Computed values

Calculations on tetragonal silica (SiO<sub>2</sub>) in P4<sub>1</sub>2<sub>1</sub>2, #92 (α-cristobalite structure, in tension along [100], other stresses relaxed) with r²SCAN yield a d(Si–O) of the most stretched bond at tensile strain ε = 30% of 1.739 Å, a d(Si–O) of the most stretched bond at tensile strain ε = 32.5% of 1.759 Å, a d(Si–O) of the most stretched bond at tensile strain ε = 35% of 1.781 Å, a d(Si–O) of the most stretched bond at tensile strain ε = 36.7% of 1.796 Å, a d(Si–O) of the most stretched bond at tensile strain ε = 37.1% of 1.825 Å and a d(Si–O) of the most stretched bond at tensile strain ε = 37.5% of 1.852 Å.

With detailed balance with unit sticking on rev-vdW-DF2, we obtain for adsorbed RuO<sub>2</sub> on Al/Ru-terminated RuAl(110) (remark: this method missed its lab check on binding energies) a lg(k<sub>des</sub>/s⁻¹) at T = 200 °C of -37.3, a lg(k<sub>des</sub>/s⁻¹) at T = 300 °C of -27.7 and a lg(k<sub>des</sub>/s⁻¹) at T = 400 °C of -21.0.

With r2SCAN on HSE06 geometries, we obtain for a substitutional Ga impurity at the Al site complexed with a substitutional C impurity at the Al site in alpha-aluminum oxide (charge +3, spin 1, about C1 symmetry, nucleus: C with 3 O at 1.29 to 1.30 Å, part of the defect, 2.85 Å from the atom with the most spin) a N↑ − N↓ in the atom's Voronoi cell of 0.001 electrons.

Calculations on the reaction SiH3CH3(g) → SiH3* + CH3* (dissociative adsorption) at the two atoms of one dimer (bare Ge and bare Ge) on Ge(001)-(2×1) with all other surface sites capped by Cl (2.56 nm² cell) with r2SCAN+rVV10 yield a ZPE shift of the forward reaction barrier, from the adsorbed state of -0.03 eV, a zero-point correction to E<sub>TS</sub>, with the separated reactants as the zero of energy of 0.01 eV, a zero-point correction to E<sub>ads</sub> before reaction of 0.04 eV and a ΔZPE of reaction (separated reactants → product) of 0.04 eV.

With r2SCAN on r2SCAN+rVV10 geometries, we obtain for a free-standing (010) film of 6 cation layers cut from brookite (Pbca) TiO2 (indexed on a 9.2 × 5.4 × 5.1 Å cell, with 2 H2O taken up on each face per 47 Å² cell) (remark: not checked against measurements; sensitive to the arrangement of H) an absolute electrostatic potential energy difference between the vacuum regions on either side of the slab of 0.00 eV.

Calculations on the bond scission of adsorbed CHCHC that gives CHC* and CH* on the Al-terminated (10-11) surface of Ni<sub>2</sub>Al<sub>3</sub> with harmonic transition-state theory on r2SCAN+rVV10//rev-vdW-DF2 (remark: the same calculation in rev-vdW-DF2 missed its lab check on barriers; a much lower path may exist) yield a log10(k<sub>1</sub>/s⁻¹), forward step, T = 200 °C of -1.5, a log10(k<sub>1</sub>/s⁻¹), forward step, T = 300 °C of 1.0, a log10(k<sub>1</sub>/s⁻¹), forward step, T = 400 °C of 2.8 and a log10 of the backward rate constant in site⁻¹ s⁻¹ at 300 °C and unit coverages of -4.2.

Calculations on a substitutional Pb impurity at the Cd site in zincblende cadmium telluride in F-43m, #216 (charge 0, atom: Cd with 4 Te at 2.83 to 2.84 Å, 4.7 Å from the defect) with PBEsol ΔSCF on r2SCAN geometries (remark: such values missed their lab check, which had only other elements) yield an E<sub>B</sub>(Cd 3d) − E<sub>B</sub>(Cd 3d, perfect crystal) of 0.00 eV.

With rev-vdW-DF2, we obtain for HfSSe/ZrS<sub>2</sub> heterobilayer (top/bottom) in AbC/CaB stacking, upper layer Se-Hf-S bottom to top (sites lettered from the bottom, anions in capitals, strained to a common lattice) (remark: not checked against measurements; sensitive to the choice of valence shells) a ΔE relative to AbC AbC stacking of 80.79 meV per unit cell and a van der Waals gap (distance between facing atomic planes) of 3.543 Å.

With G0W0@ωB97X-D3(BJ)//ωB97X-D3(BJ), we obtain for gaseous GaCl3(C2H4) (name: trichloro(ethylene)gallium) (remark: not checked against measurements) a binding energy of occupied level 8, counted from the highest, with levels of like energy grouped of 17.9 eV, a binding energy of occupied level 9, counted from the highest, with levels of like energy grouped of 21.1 eV, a binding energy of occupied level 10, counted from the highest, with levels of like energy grouped of 24.4 eV, a binding energy of occupied level 11, counted from the highest, with levels of like energy grouped of 25.2 eV, a binding energy of occupied level 12, counted from the highest, with levels of like energy grouped of 26.3 eV and a binding energy of occupied level 13, counted from the highest, with levels of like energy grouped of 27.7 eV.

Calculations on GaSb (F-43m) with a substitutional silicon concentration of 1.1×10²¹ cm⁻³ (6.25% of the antimony sublattice) (periodic array of neutral dopants, at the undoped r2SCAN+rVV10 lattice, no spin-orbit coupling) with TASK on r2SCAN geometries (remark: the same calculation in HSE06 missed its lab check) yield a computed ΔE<sub>g</sub> (undoped host, same hole density, jellium background) of 0.002 eV, an optical gap widening in a charged cell of the undoped host with as many holes and a uniform negative background of 0.732 eV, a conductivity effective mass of the undoped host with an equal hole concentration in jellium of 0.336 m0 and a ħω_p (unscreened, undoped host with jellium background, equal hole density) of 2.12 eV.

With r²SCAN, we obtain for hexagonal titanium diboride (TiB<sub>2</sub>) in P6/mmm, #191 (AlB2-type structure, in tension along [10-10], other stresses relaxed) a strain energy at 1% tensile strain of 1.7 meV/atom, a strain energy at 2.5% tensile strain of 10.4 meV/atom, a strain energy at 5% tensile strain of 39.3 meV/atom, a strain energy at 7.5% tensile strain of 83.8 meV/atom, a strain energy at 10% tensile strain of 140.4 meV/atom and a strain energy at 12.5% tensile strain of 205.2 meV/atom.

With RPBE on r2SCAN geometries, we obtain for a substitutional Ge impurity at the Rh site in cubic rhodium aluminide (RhAl) in Pm-3m, #221 (remark: not checked against measurements) a Ge impurity formation energy, referenced to bulk Ge and bulk Rh of 3.56 eV.

With HSE06, we obtain for a Si atom (bonded to 1 O at 1.65 Å and 3 Si at 2.38 to 2.49 Å; 1.3 Å from the defect's centre; 0.4 Å into the Si from the Si/SiO2 interface at the channel's upper face) at an O vacancy (charge 0; 0.1 Å into the amorphous SiO2 from the Si/SiO2 interface at the channel's upper face) in a stack of ZrO2/SiO2 on Si(001) (remark: one small model of the interface) a ground-state intrinsic atomic orbital charge q<sub>IAO</sub> of Si of 0.56 e.

Calculations on one impact of a neutral 50 eV Ar atom on bare W(110) slab (incident at 55° from the normal, on a line that passes 1.26 Å from W at the top and 1.01 Å from W at the top, slab at 0 K, at the moment of the greatest force on the projectile) with r2SCAN+rVV10 on r2SCAN geometries (remark: not checked against measurements; one trajectory, not a mean) yield an E<sub>pot</sub> relative to the resting slab plus the isolated projectile of 17.20 eV.

Calculations on gaseous GaClI (name: chloroiodogallium) with binary-encounter-Bethe (BEB) theory on Hartree-Fock orbitals with an ωB97M-V threshold (remark: this method missed its lab check) yield a maximum total electron-impact ionization cross section of 11.2 Å².

Calculations on an O atom (bonded to 3 Ga; 3.14 Å from the defect) at an O vacancy holding one H (charge -1; as H on metal; the missing O was bonded to 3 Ga; nearest metals Ga at 1.5 Å, Ga at 1.8 Å, Ga at 2.2 Å, Ga at 3.3 Å and Ga at 3.4 Å) in Ga<sub>2</sub>O<sub>3</sub> (amorphous) with r²SCAN (remark: such values missed their lab check; a learned potential made the glass; metals trap two of the electrons) yield a ¹⁷O quadrupolar coupling constant C_Q of 4.94 MHz and an EFG asymmetry parameter η of 0.45.